Simulation summary

Crystal & Symmetry & Functional & Net magnetic moment [μB per atom] \\
\hline
NbRh5 & Cmmm & r2SCAN & 0.0 \\
Ca2YbCd2As2Se2 & R-3m & r2SCAN & 0.0 \\
NaGe₂N₃ & Cmc2₁, No. 36 & r2SCAN & 0.0 \\
CsAu & Cmmm & r²SCAN+rVV10 & 0.0 \\